Simulation summary

Al$_{3}$As$_{4}$Ga$_{3}$Sb$_{2}$ [#8] / PBE / calculated minimum direct band gap 0.459 eV
CrF$_{6}$K$_{2}$Li [#225] / r2SCAN / magnetic moment 0.30 μB/atom